DFT results

DFT-r2SCAN gives interstitial N at the Σ3 (111)[1-10] symmetric tilt grain boundary in CsCl-type IrAl (most stable site, one solute atom per 0.62 nm²) a shortest N-Al distance from the solute of 1.89 Å, a shortest N-Ir distance from the solute of 2.08 Å, a Bader charge of the N solute of -1.83 e and a Voronoi volume of the N solute of 10.2 Å³.